cubic Laves phase ZrMn2 by PBEsol (remark: without LO-TO splitting) → highest zone-center phonon frequency 325 cm-1
rhombohedral Zn2PI in R3m, #160 by PBEsol (remark: without LO-TO splitting) → highest zone-center phonon frequency 352 cm-1
Ba2PdHgO4 in P4/mmm by SevenNet-0 (machine-learned potential) (remark: without LO-TO splitting) → highest zone-center phonon frequency 576 cm-1
orthorhombic Ta2AsP in Imm2, #44 by MACE-MPA-0 (machine-learned potential) (remark: without LO-TO splitting) → highest zone-center phonon frequency 340 cm-1